At the HSE06 on r2SCAN geometries level, interstitial C at the Si core of the Frank partial of vacancy type in SiC [P63mc] (4H polytype, Burgers vector 1/4[0001], line along ⟨11-20⟩, fault plane (0001), lowest core structure found, one defect per 12.3 Å of line) (remark: not checked against measurements) shows a charge transition level ε(0/-1) in the bulk, relative to the VBM of 2.53 eV and a charge transition level ε(-1/-2) in the bulk, relative to the VBM of 2.74 eV.
According to PBEsol ΔSCF on r2SCAN geometries, lanthanum at the aluminum position next to an oxygen interstitial in α-alumina [R-3c] (charge 0, atom: O with 3 Al at 1.83 to 1.96 Å and 1 La at 2.51 Å, 2.5 Å from the defect) (remark: such values missed their lab check) has a ΔBE(O 1s) vs. defect-free bulk of -0.73 eV.
According to DFT-HSE06, copper at the gallium position next to silicon at the arsenic position in zinc blende gallium arsenide [F-43m] (minimum-energy configuration at every charge state) (remark: the pair may not be bound) has an E_f(strained) − E_f(unstrained) for q = -3 at E_F = E_VBM, hydrostatic ΔV/V_0 = -1.5% of -9 meV and a strain-induced change in formation energy of the defect in charge state -3 with the Fermi level at the valence band maximum, most favourable orientation, (001) biaxial strain of -2% of -271 meV.
According to RPBE on r2SCAN+rVV10 geometries, (0001)-oriented wurtzite Al0.67Sc0.33N between shorted (110)-oriented molybdenum electrodes (8 cation planes thick, ordered alloy with zigzag chains of the rarer cation, bcc Mo strained to fit the film, single domain, with 1/3 F added for each outermost cation at its top interface, polarized away from the top interface) (remark: not checked against measurements; an interface reacted) has a change in the top electron barrier on going from the stoichiometric to the off-stoichiometric interface of 0.03 eV.
At the PBE0-D3(BJ)//ωB97X-D3(BJ) level, the gas-phase protolysis Cu(hfac)(vtms) + N2H4 → Cu(NH2NH)(vtms) + Hhfac (Hhfac: hexafluoroacetylacetone (enol), hfac: hexafluoroacetylacetonate, vtms: vinyltrimethylsilane, SiC5H12) (remark: the same calculation in ωB97M-V missed its lab check on transition metals' reaction enthalpies) shows a ΔH of reaction at 298 K of 154.3 kJ/mol.
According to DFT-r2SCAN, an In atom (neighbours O at 2.08, 2.11, 2.15, 2.17 and 2.20 Å; nearest metal Zn at 3.12 Å; 2.37 Å from the defect) at an O vacancy with one H 3.1 Å away (charge 0; as H on metal; the missing O was bonded to 1 In, 1 Ga and 2 Zn; the metals nearest to the vacant site are Zn at 1.9 Å, In at 2.2 Å, In at 2.4 Å, Ga at 2.7 Å and Ga at 3.4 Å) in amorphous In-Ga-Zn-O (In:Ga:Zn = 4:2:3) (remark: a learned potential made the glass; it may ionize in a larger cell; this form is never the stable one in HSE06) has a s-projected atomic spin population (PAW sphere) of 0.006 electrons, a p-projected spin density integrated over the atomic PAW sphere of 0.001 electrons and a n_d↑ − n_d↓ in the atom's PAW sphere of 0.001 electrons.
At the r2SCAN ΔSCF on r2SCAN+rVV10 geometries level, a W atom (in F5W; bonded to 5 F, and to O of the surface) of reacted WF6 (split into F5OW (with O from the slab, with no bond to the surface) and F (on Mg)) on hydroxylated (111)-oriented MgO slab with 13.1 bridged OH groups per nm² (adsorbed at a surface density of 1.09 × 10¹⁴ per cm²) (remark: its lab check passed, but had no case like this; its calibration, in a metal, may not carry over; other products may be lower; less sure, as electrons probably drifted into a level that the hole pulls down; less sure for a transition metal in a compound) shows an E_B(W 4f7/2) (adsorbate-free surface E_vac = 0, calibrated to one experimental line) of 39.90 eV.
At the DFT-PBEsol level, the band of the Ge-H stretch of GeH bonded to Cl and two Si (one mode per cell) at the reacting site before the step Cl* + H* → HCl(g) (with one atom from each of two neighbouring top atoms that aren't dimerised (GeH-Cl and GeH-H); each site atom also has an outer H) on Si(001)-(2×1) surface terminated with hydrogen except at the reaction site (cell covering 2.4 square nanometres) (remark: not checked against measurements) shows an I_IR per cell (E ⊥ surface) of 0.2 km/mol.
According to ωB97M-V/SMD//B3LYP-D4, the aqueous cleavage of the Ge-Ge bond of Ge(GeH3)(OH)2-GeH3 (a cluster model of germanium) by HF2⁻ (4 further explicit waters, etchant at 1 mol/L, associative path) (remark: this method missed its lab check; ωB97M-V's barriers for Ge and SiGe are far above those from measured etch rates) has a maximum Gibbs energy rise from the reactants or any minimum to a later transition state at 25 °C of 118.1 kJ/mol, a base-10 logarithm of the per-bond Eyring rate in s⁻¹ at 25 °C and an etchant concentration of 1 mol L⁻¹ of -7.9 and a log_10 of the second-order transition-state theory rate constant per bond in M⁻¹ s⁻¹ (25 °C, dilute limit) of -7.9.
According to DFT-r2SCAN, a-In-Ga-Sn-O (In:Ga:Sn = 1:1:1) containing an H_i defect (charge state q = -1, hydroxyl with r(O–Sn) = 2.16 Å, r(O–In) = 2.30, 2.38 Å and r(H···O) = 2.04 Å to the next O) (remark: a learned potential made the glass; this method's wavenumbers just missed their lab check) has a harmonic wavenumber of the O–H stretching mode of 3432 cm⁻¹, an interatomic distance of the O–H bond of 0.982 angstrom and a net atomic charge of H from Bader analysis of 0.60 e.
According to RPBE//rev-vdW-DF2, the decomposition of surface-bound SiH3Cl to surface-bound SiH3 and Cl on Si-terminated IrSi(011) (b < a < c) bearing an Si precoverage of 7.6 per nm² (1.57 nm² of surface per periodic cell) (remark: not checked against measurements; the surface itself rearranges) has a ΔE_rxn (species adsorbed separately) of -0.95 eV.
At the r2SCAN with semicore states level, a Zn atom (bonded to 4 O at 1.93 to 2.04 Å) in amorphous In-Ga-Zn-O (In:Ga:Zn = 5:1:6) (quenched sample no. 5, free of defects) (remark: such values missed their lab check; a learned potential made the glass) shows a ⁶⁷Zn NMR quadrupolar coupling parameter C_Q of -16.2 MHz.
According to PBEsol on HSE06 geometries, silicon at the lanthanum position next to an oxygen interstitial in A-type lanthanum oxide (charge 0, spin 1/2, about C1 symmetry, nucleus: La with 7 O at 2.37 to 2.72 Å, 2.49 Å from the atom with the most spin) (remark: this charge is never the stable one) has a spin density integrated over the atom's Voronoi cell of 0.022 electrons.
According to HSE06 ΔSCF, a Zr atom (bonded to 6 O at 2.04 to 2.43 Å and 1 Zr at 3.28 Å; 2.0 Å from the defect's centre; 4.2 Å into the orthorhombic Hf0.5Zr0.5O2 from the interface) at an O vacancy (charge -2; 5.9 Å into the orthorhombic Hf0.5Zr0.5O2 from the interface) in a stack of o-Hf0.5Zr0.5O2(100) on a-SiO2 (remark: atoms' shifts narrowly missed their lab check; one small model of the interface; the alloy is an ordered stand-in) has a Zr 3d binding-energy shift relative to the defect-free orthorhombic Hf0.5Zr0.5O2 mean line of -2.55 eV.
According to rev-vdW-DF2, the band of the rock of CH3 bonded to N (the highest in wavenumber of 3 such; one mode per cell) at the reacting site before the step SiMe3* → SiMe2* + Me* (earlier: SiMe3(NMe2) dissociates at its bond to NMe2) on clean (111) surface of iridium (cell covering 1.0 square nanometres) (remark: not checked against measurements) has an I_IR per cell (E ⊥ surface) of 0.6 km/mol.
According to r2SCAN+rVV10 on rescaled r2SCAN geometries, one N atom captured by the B monovacancy in hafnium diboride (HfB2) [P6/mmm] (remark: not checked against measurements) has a log₁₀ c_v for 50% N trapping at 100 °C (c_v in vacancies per host atom) of -40.4, a log₁₀ c_v for 50% N trapping at 400 °C (c_v in vacancies per host atom) of -22.7 and a log₁₀ c_v for 50% N trapping at 800 °C (c_v in vacancies per host atom) of -14.5.